Calculated properties

Q: What does GGA-PBE give for monoclinic MoSe2Te2W (P21/m)?
A: The DOS within ~0.4 eV of EF is 0.309 states/eV per atom.